Calculated properties

| Compound | Space group | Case | Method | Remark | Result |
|---|---|---|---|---|---|
| MnFeNi<sub>6</sub> | P4/mmm | - | HSE | - | density of states within about 0.4 eV of the Fermi energy 0.203 states/eV per atom; spin polarization P close to the Fermi level 5.58 %; maximum spin magnetic moment on a single atom 3.945 Bohr magnetons |
| MnFe<sub>2</sub>PdNi<sub>2</sub> | P4mm | (110) facet, t<sub>film</sub> = 5.5 Å | GGA-PBEsol | - | avg. NN distance r<sub>NN</sub> 2.446 angstrom; film thickness (nucleus to nucleus) 4.161 angstrom; smallest interatomic separation 2.367 angstrom |
| RbSrSb | P4/nmm | (100) facet, t<sub>film</sub> = 14.0 Å | HSE | - | calculated band gap 1.3 eV |
| LaYAgZn | F-43m | (110) facet, t<sub>film</sub> = 10.3 Å | HSEsol | - | density of states within about 0.2 eV of the Fermi energy 0.659 states/eV per atom |
| ordered Zr<sub>0.75</sub>Ti<sub>0.25</sub>O<sub>2</sub> | Pm | - | r²SCAN | - | atomic volume 14 Å3/atom |
| Zr<sub>3</sub>GeO<sub>8</sub> | I-42m | La<sub>Zr</sub> (4-fold site), 1/6 substitution | WC | - | net μ<sub>spin</sub> per cell 0.988 Bohr magnetons; maximum spin magnetic moment on a single atom 0.097 Bohr magnetons |
| InGa3As3P | Cm | - | PET-OMat-S (machine-learned potential) | - | atomic volume 24 Å3/atom |
| Rb<sub>2</sub>MnSe<sub>2</sub> | Ibam | Cu<sub>Mn</sub>, 1/6 substitution | PBEsol+DMFT | not the ground state | largest persistent d-electron local moment in the paramagnet 4.779 Bohr magnetons; max. instantaneous d moment 4.802 Bohr magnetons |
| Mg<sub>3</sub>Au<sub>2</sub>Zn<sub>4</sub> | C2/m | Hg<sub>Zn</sub> (next to 2 Au, 6 Mg and 2 Zn), 1/16 substitution | r2SCAN+SOC | doubtful: it includes the strain energy of another functional's geometry | ΔE<sub>sub</sub> -0.1 eV |
| CaCuAs | P-62m | (10-10) surface, 11.7 Å film | r2SCAN+D4 | doubtful: it includes the strain energy of another functional's geometry | γ<sub>surf</sub> 1.1 J m-2 |
| V<sub>12</sub>Cr<sub>2</sub>FeRu | I4/mmm | - | OFR2 | - | atomic volume 13 Å3/atom |
| ZrTaAlC | P6<sub>3</sub>mc | - | r²SCAN | - | lattice parameter a 3.179 angstrom; c lattice constant 14.29 angstrom; density ρ 8.261 g cm⁻³; avg. NN distance r<sub>NN</sub> 2.383 angstrom; smallest interatomic separation 2.182 angstrom |
| ZrAgZn<sub>2</sub> | Fm-3m | (110) facet, t<sub>film</sub> = 4.5 Å | HSE | doubtful: it includes the strain energy of another functional's geometry | γ<sub>surf</sub> 1.2 J m-2 |
| In2PAs | P3m1 | neutral P vacancy, 36-atom cell, from the pure elements | GGA-PBEsol | doubtful | formation energy E<sub>f</sub> 2.3 eV |
| NbIr<sub>8</sub> | I4/mmm | (100) facet, t<sub>film</sub> = 8.2 Å | r²SCAN | - | density of states within about 0.2 eV of the Fermi energy 1.089 states/eV per atom |
| BaTiAs<sub>2</sub>O<sub>8</sub> | P-3 | - | SevenNet-l3i5 (machine-learned potential) | - | atomic volume 15 Å3/atom |
| lithium orthotantalate | C2/m | (010) facet, t<sub>film</sub> = 6.1 Å | r2SCAN+D3(BJ)-ATM | - | ionization potential (IP) 7.0 eV |
| LaPtI | P-3m1 | two-dimensional structure, 1 layer thick | HSE06+D3 | - | cleaving energy 0.2 J m-2 |
| trinickel silicide | Pm-3m | Zn<sub>Ni</sub>, 1/24 substitution | GGA-PBEsol | - | ΔE<sub>sub</sub> 0.5 eV |
| Pt<sub>8</sub>Sn | I4/mmm | (100) facet, t<sub>film</sub> = 8.4 Å | r²SCAN | doubtful | density of states within about 0.2 eV of the Fermi energy 1.116 states/eV per atom |
| Sc<sub>5</sub>Ge<sub>3</sub> | P6<sub>3</sub>/mcm | Hf<sub>Sc</sub> (8-fold site), 1/20 substitution | GGA-PBEsol | - | density of states within about 0.4 eV of the Fermi energy 0.692 states/eV per atom |
| Mg<sub>4</sub>Rh<sub>2</sub>Ag<sub>3</sub> | P-3m1 | (10-10) facet, t<sub>film</sub> = 3.8 Å | PBEsol+DMFT | - | largest persistent d-electron local moment in the paramagnet 0.039 Bohr magnetons; max. instantaneous d moment 0.888 Bohr magnetons; effective mass enhancement 1.039 |
| As2 W1 | C2/m, no. 12 | bromine atom occupying an arsenic lattice site (6-fold site), 12.5% Br | rev-vdW-DF2 | - | density of states within about 0.4 eV of the Fermi energy 0.472 states/eV per atom |
| Y<sub>3</sub>Ni<sub>2</sub>CuAl<sub>3</sub> | P-62m | (10-10) facet, t<sub>film</sub> = 12.1 Å | r²SCAN | - | WF 3.0 eV |
| ScTiIr | P-62m | - | r2SCAN+SOC | - | formation energy per atom -0.8 eV atom⁻¹ |
| Sc<sub>3</sub>Si | Pnma | - | HSE | doubtful: it includes the strain energy of another functional's geometry | formation energy per atom -0.5 eV atom⁻¹ |
| Li<sub>2</sub>B<sub>2</sub>S<sub>5</sub> | Cmcm | Sb<sub>S</sub> (site 1 of 3), 1/30 substitution | DD-RSH-CAM | - | calculated HOMO-LUMO gap 2.448 eV; net μ<sub>spin</sub> per cell 1 Bohr magnetons; maximum spin magnetic moment on a single atom 0.191 Bohr magnetons |
| cadmium iodide | P-3m1 | two-dimensional structure, 1 layer thick | HSE06+D3 | - | conduction band minimum below the vacuum level 3.5 eV |
| PdAu<sub>3</sub>In<sub>2</sub> | C2/m | (100) facet, t<sub>film</sub> = 12.0 Å | r²SCAN | doubtful: it includes the strain energy of another functional's geometry | γ<sub>surf</sub> 0.9 J m-2 |
| BaMgO<sub>2</sub> | P4/nmm | (100) facet, t<sub>film</sub> = 9.8 Å | r2SCAN+D4 | - | ionization potential (IP) 4.2 eV |
| W<sub>5</sub>Ag<sub>2</sub> | C2/m | (110) facet, t<sub>film</sub> = 13.1 Å | EAM (force field) | - | γ<sub>surf</sub> 2.3 J m-2 |
| Ti2RuAu | P4/mmm | Ta substituting for Ti, 1 in 16 | rev-vdW-DF2 | - | density of states within about 0.4 eV of the Fermi energy 0.860 states/eV per atom |